Q: What does r²SCAN give for the (100) surface of PtNi4Cu4 (space group I4/mmm) (15.2 Å film)?
A: The mean density of states in a window of roughly ±0.2 eV centred on EF is 0.822 states/eV per atom, the spin polarisation of the electronic states near the Fermi level is -51.50 % and the maximum spin magnetic moment on a single atom is 0.909 Bohr magnetons.

Task: estimate the PET-OMAD-S (machine-learned potential) result for neutral interstitial N in ordered Hf0.375Zr0.5Ti0.125N (space group #8) (pure-element reservoirs, 48-atom supercell).
Answer: E_form 3.02 eV

Task: estimate the N12 result for AsGaInN(110) (space group #26) (6.6 Å thick layer).
Answer: CBM depth below vacuum 3.91 eV

Q: What does PBEsol+DMFT give for a neutral vacant Hf site (site 2 of 2) in ordered Hf0.75Zr0.25Co (space group #166) (32 atoms/cell)?
A: The largest long-lived d-shell local moment in the paramagnetic state is 0.600 Bohr magnetons and the largest instantaneous d-shell magnetic moment is 1.527 Bohr magnetons.

Q: What does EAM (force field) give for MoTa2Ti (space group #71)?
A: The volume per atom is 17.2 Å^3/atom.

Task: estimate the r²SCAN result for Ca3In3Pt2(10-10) (space group #189) (6.4 Å thick layer).
Answer: computed band gap 0.00 eV

Q: What does r2SCAN-L give for a La-on-Sc substitution in Ge6Ir7Sc4 (space group #229) (1-in-8 replacement) (remark: doubtful: it includes the strain energy of another functional's geometry)?
A: The ΔE_sub is 0.56 eV.

Task: estimate the HSEsol result for Al3NiY(001) (space group #62) (5.3 Å thick layer).
Answer: mean density of states in a window of roughly ±0.2 eV centred on EF 0.437 states/eV per atom

Q: What does HSE give for In substituting for Au in Ba2AuAg3Sn4 (space group P-4m2) (1 in 4)?
A: The ΔE_sub is 0.01 eV.

Q: What does HSE give for Al8MoNiTa2 (space group #156) (remark: doubtful: it includes the strain energy of another functional's geometry)?
A: The ΔHf is -0.30 eV per atom.

Q: What does N12 give for a neutral Zr vacancy (12-fold site) in Zr6GaBi2 (space group P-62m) (27-atom cell)?
A: The mean density of states in a window of roughly ±0.4 eV centred on EF is 0.769 states/eV per atom.

Task: estimate the HSE result for a neutral Y-on-Zr antisite in YZr2Cu9 (space group R-3m) (36-atom cell).
Answer: mean density of states in a window of roughly ±0.4 eV centred on EF 0.526 states/eV per atom